Simulation summary

Formula & Case & Theory & Remark & Core-level N 1s binding-energy shift (relative to N bonded to 3 C and Al in gaseous AlH3(NMe3)) [eV] \\
\hline
hydroxylated α-Al$_2$O$_3$(0001) (15.3 bridging OH/nm²) & N atom (bonded to 3 C and Al) of intact adsorbed AlH3(NMe3), at a coverage of 0.73/nm² & HSE06 ΔSCF on r2SCAN+rVV10 geometries & not checked against measurements & -1.65 \\